First-principles data

compound & symmetry & theory & remark & energy relative to the composition-weighted average of Ge3Si2C3 and Ge3Sn2C3 in their Fmm2 forms [meV atom⁻¹] \\
\hline
monoclinic Ge3SnSiC3 & Cm & vdW-DF-cx & doubtful: it includes the strain energy of another functional's geometry & -8.955 \\